Simulation summary

compound	symmetry	system	theory	result
MoReSSe3	P3m1, no. 156	at 4 GPa	PBE+D3(BJ)	theoretical E_gap 0.00 eV
BaLi2S2	P-3m1	-	DFT-LDA	theoretical E_gap 2.63 eV
ordered Mg0.25Zn0.75O	I-42m, no. 121	(100) plane strained biaxially by +3%	PET-OMat-S+D3(BJ) (machine-learned potential)	minimum optical phonon frequency ω_min at the Γ point (imaginary modes negative) 122.1 cm^-1
Au3Bi3In2Sn	P3m1	-	r2SCAN+rVV10	electronic density of states near the Fermi level (within about 0.2 eV) 0.390 states/eV per atom